Calculations on a free-standing (111)-cut slab of CaF₂-type CeO2 (Fm-3m) containing 6 cation planes (bare 1×2 supercell of 102 Å² with 1 Hf substituting for Ce, dopants in the surface cation layer) with r²SCAN+rVV10 (remark: not checked against measurements) yield a solution energy (taking up monoclinic HfO2 and giving off fluorite CeO2) of 0.949 eV per Hf and a change on doping in the vacuum-level step (face near the dopants minus far face) of 0.03 eV.